DFT results

Crystal; Symmetry; System; Functional; Remark; Result
Si-O bond breaking in the Al silicate model anion SiF3-OAl(OH)3⁻ by OH⁻ in aqueous solution; -; 3 further explicit waters, etchant at 1 mol/L, associative path; r²SCAN-D4/SMD//B3LYP-D4; "this method missed its lab check; in ωB97M-V/SMD it lies below a neighboring minimum, so is no barrier from that side; continuum solvation is poor at so high a charge; includes the metal's uptake of water; the metal may hold too few waters; forms with a further bridge, which can be much lower, were left out"; "Gibbs free energy change at 25 °C from the separated reactants to transition state 1 (Si-O bond-forming step) 31.5 kJ/mol; Gibbs free energy of TS2 (2 H transfers) relative to the separated reactants at 25 °C 20.0 kJ/mol; Gibbs free energy of TS5 (H transfer) relative to the separated reactants at 25 °C 2.6 kJ/mol"
Ir; #225; Mn-C pair (Mn on Ir's site and interstitial C), 108-site supercell, 4.32 Å apart, sharing 1 host neighbour, C beside 6 Ir; DFT (r2SCAN); "not checked against measurements; the functionals find different magnetic states"; binding energy Eb (positive values indicate an attractive interaction) 0.062 eV